Computed values

Within HISS, HfFeNiSi2 in I-4m2 is found to have a DOS near E_F (about ±0.2 eV) of 0.268 states/eV per atom.
Li at the Au position in manganese gold carbide Mn2AuC in R-3m, no. 166 (14.3% Li substitution) was studied in PBEsol+DMFT, where its highest long-lived on-site d-electron moment in the paramagnetic (PM) phase equals 2.584 Bohr magnetons and its maximum equal-time d-shell moment equals 3.007 Bohr magnetons.
Within PBEsol, the (100) surface of HgSe in Pmn21 (7.9 Å film) (remark: doubtful: a label or description may not fit the structure that was computed) is found to have an ionization potential (IP) of 5.06 eV. Experiment gives HgSe (F-43m) an ionisation energy of 5.8 eV (photoelectric threshold).
A sheet of ZnSnO3 in R3m (1 layer) was studied in PBEsol+D3, where its formation enthalpy equals -1.37 eV per atom.
Cd substituting for Zn (site 2 of 2) in Zn3Sn2O7 in Cmc21 (1 in 12) was studied in OFR2, where its computed max. energy gap near E_F equals 1.221 eV and its computed highest occupied to lowest unoccupied eigenvalue gap equals 1.221 eV.
the Mg-Ag-Cu compound Mg4Ag2Cu in R-3m, no. 166 was studied in r²SCAN-L, where its DOS near E_F (about ±0.4 eV) equals 0.332 states/eV per atom.
The (001) surface of Rh-Pt-Al compound RhPt8Al2 in C2/m, no. 12 (5.9 Å thick film) was studied in r²SCAN+SOC, where its DOS near E_F (about ±0.2 eV) equals 0.886 states/eV per atom.
ordered GaSe0.5S0.5 in Cm, no. 8 was studied in r²SCAN+D3(BJ), where its mean separation ⟨d⟩ between selenium and its 3 closest neighbors equals 2.443 angstrom and its mean separation ⟨d⟩ between sulfur and its 3 closest neighbors equals 2.339 angstrom.
Within WC, a neutral S-on-Pt antisite in platinum disulfide in Fd-3m, no. 227 (24-atom simulation cell) is found to have a computed highest occupied to lowest unoccupied eigenvalue gap of 0.345 eV.
Within r²SCAN+SOC, Sc at the Y position in Y-Ni-Au-In compound Y3Ni2AuIn3 in P31m, no. 157 (1 out of 9) is found to have a substitution energy E_sub of 0.32 eV.
Within HSE06+D3(BJ), a neutral Se vacancy (site 3 of 4) in hafnium platinum selenide Hf3PtSe8 in C2/m, no. 12 (36-atom supercell, referenced to the pure elements) (remark: doubtful: it includes the strain energy of another functional's geometry) is found to have a defect formation enthalpy ΔH_f of 3.74 eV.
HfTaNb2Ni4Si8 in I4mm was studied in r2SCAN (remark: doubtful: it includes the strain energy of another functional's geometry), where its formation enthalpy equals -0.57 eV per atom.